Q: What does WC give for CaIn4Bi2 (C2/m, no. 12)?
A: The near-Fermi-level density of states (DOS, window half-width ≈ 0.2 eV) is 0.488 states/eV per atom.

Task: estimate the PBEsol result for SrHg3Ga (I4mm, no. 107) (on the lattice of SrZn3Ga).
Answer: near-Fermi-level density of states (DOS, window half-width ≈ 0.2 eV) 0.361 states/eV per atom

Task: estimate the PBEsol result for V3Mo5 (P4/mmm, no. 123) (at 16 GPa) (remark: doubtful: the average over energy may be far from the value at the Fermi level itself, and can even change the other way).
Answer: near-Fermi-level density of states (DOS, window half-width ≈ 0.2 eV) 0.530 states/eV per atom

Q: What does PBEsol give for Sr2Mg2SiGe (P4mm, no. 99)?
A: The near-Fermi-level density of states (DOS, window half-width ≈ 0.2 eV) is 0.106 states/eV per atom, the arithmetic mean of the Voigt and Reuss shear moduli is 32.25 GPa, the VRH-averaged elastic modulus E is 77.74 GPa, the elastic stiffness constant C11 is 92.69 GPa, the elastic stiffness constant C12 is 15.04 GPa and the elastic stiffness constant C13 is 27.54 GPa.

Q: What does vdW-DF give for TaRhPtZn (I-4m2, no. 119)?
A: The near-Fermi-level density of states (DOS, window half-width ≈ 0.2 eV) is 0.447 states/eV per atom and the Fermi velocity averaged over the Fermi surface is 2.730 10⁵ m/s.

Task: estimate the MS2 result for MnAu5 (P-62m, no. 189) (at 6 GPa).
Answer: near-Fermi-level density of states (DOS, window half-width ≈ 0.2 eV) 0.365 states/eV per atom, degree of spin polarisation around EF -22.46 % and largest local spin magnetic moment μ_spin 4.144 Bohr magnetons

Task: estimate the r²SCAN result for Ta2WV (P4/mmm, no. 123).
Answer: near-Fermi-level density of states (DOS, window half-width ≈ 0.2 eV) 1.202 states/eV per atom, Fermi velocity averaged over the Fermi surface 4.917 10⁵ m/s, polarization-averaged intraband plasma energy 7.554 eV, ωp (basal plane) 7.560 eV, c-axis unscreened plasma energy 7.541 eV and direction-averaged ρλ 5.101 10⁻¹⁶ Ω m²

Q: What does r²SCAN give for ScPt2Cd (I-4m2, no. 119) (on the lattice of ScPt2In)?
A: The near-Fermi-level density of states (DOS, window half-width ≈ 0.2 eV) is 0.366 states/eV per atom, the Fermi velocity averaged over the Fermi surface is 5.784 10⁵ m/s, the polarization-averaged intraband plasma energy is 4.652 eV, the ωp (basal plane) is 4.731 eV, the c-axis unscreened plasma energy is 4.488 eV and the direction-averaged ρλ is 15.13 10⁻¹⁶ Ω m².

Task: estimate the BEEF-vdW result for Ge5Si3C2 (R3m).
Answer: near-Fermi-level density of states (DOS, window half-width ≈ 0.2 eV) 0.089 states/eV per atom

Q: What does WC give for α-tantalum hemicarbide (+2.4% shear strain between [11-20] and [1-100])?
A: The near-Fermi-level density of states (DOS, window half-width ≈ 0.2 eV) is 0.246 states/eV per atom.

Task: estimate the HSE06 result for Na4PdPtH4 (Cmmm, no. 65).
Answer: near-Fermi-level density of states (DOS, window half-width ≈ 0.2 eV) 0.042 states/eV per atom

Q: What does PBEsol+SOC give for Ti4In3 (P6/mmm)?
A: The near-Fermi-level density of states (DOS, window half-width ≈ 0.2 eV) is 0.554 states/eV per atom.

Q: What does rMS-RPBEl give for Hf6PtAl2 (P-62m, no. 189)?
A: The near-Fermi-level density of states (DOS, window half-width ≈ 0.2 eV) is 0.832 states/eV per atom.

Task: estimate the PBEsol result for Mo2NiGa (F-43m, no. 216) (on the lattice of Fe2NiGa).
Answer: near-Fermi-level density of states (DOS, window half-width ≈ 0.2 eV) 0.957 states/eV per atom, Fermi velocity averaged over the Fermi surface 2.680 10⁵ m/s and largest local spin magnetic moment μ_spin 0.000 Bohr magnetons

Q: What does PBEsol give for Hf2TaN (Cmmm, no. 65) (on the lattice of Hf2ZrN)?
A: The near-Fermi-level density of states (DOS, window half-width ≈ 0.2 eV) is 0.474 states/eV per atom, the polarization-averaged intraband plasma energy is 3.580 eV and the direction-averaged ρλ is 17.43 10⁻¹⁶ Ω m².

Q: What does PBEsol+SOC give for TaRhCo (P63/mmc) (+3% biaxial strain in the (0001) plane)?
A: The near-Fermi-level density of states (DOS, window half-width ≈ 0.2 eV) is 0.987 states/eV per atom.

Q: What does WC give for BiInSb2Se6 (Imm2, no. 44) (remark: doubtful)?
A: The near-Fermi-level density of states (DOS, window half-width ≈ 0.2 eV) is 0.415 states/eV per atom.

Task: estimate the LDA result for CaCu4As2 (R-3m, no. 166) (+6.75% shear strain between [0001] and [1-100]).
Answer: near-Fermi-level density of states (DOS, window half-width ≈ 0.2 eV) 0.203 states/eV per atom, strain energy 6.123 meV per atom and shear stress τ 1.896 GPa

Q: What does optB88-vdW give for YZn5Sb (P4/mmm, no. 123)?
A: The near-Fermi-level density of states (DOS, window half-width ≈ 0.2 eV) is 0.471 states/eV per atom.

Q: What does LDA give for Cs4Hg2PAs (P-6m2, no. 187)?
A: The near-Fermi-level density of states (DOS, window half-width ≈ 0.2 eV) is 0.701 states/eV per atom.

Task: estimate the PBEsol result for fcc Ca (Fm-3m) (+3% uniaxial strain along [111], other dimensions held).
Answer: near-Fermi-level density of states (DOS, window half-width ≈ 0.2 eV) 1.243 states/eV per atom, Fermi velocity averaged over the Fermi surface 3.717 10⁵ m/s, polarization-averaged intraband plasma energy 4.162 eV, ωp (basal plane) 4.187 eV, c-axis unscreened plasma energy 4.112 eV and direction-averaged ρλ 12.03 10⁻¹⁶ Ω m²

Q: What does HSE06 give for CrSnO2 (P63/mmc)?
A: The near-Fermi-level density of states (DOS, window half-width ≈ 0.2 eV) is 0.083 states/eV per atom, the degree of spin polarisation around EF is 0.44 % and the largest local spin magnetic moment μ_spin is 2.661 Bohr magnetons.

Task: estimate the PBEsol result for Ruddlesden-Popper Ba2RuO4.
Answer: near-Fermi-level density of states (DOS, window half-width ≈ 0.2 eV) 0.561 states/eV per atom

Q: What does HSE06 give for NbTiCN (P2/m, no. 10)?
A: The near-Fermi-level density of states (DOS, window half-width ≈ 0.2 eV) is 0.272 states/eV per atom.